When a La vacancy (VLa) in rhombohedral perovskite LaAlO3 (most stable geometry for each charge state) is calculated with HSE06 (remark: rough, as the host's stress is far from linear; the supercell may bias an open shell's anisotropy; it may have changed its form; not checked against measurements), the change in formation energy at +1% strain under uniaxial stress along [100] in the most favourable orientation (charge -2, Fermi level at the valence band top) is -87 meV.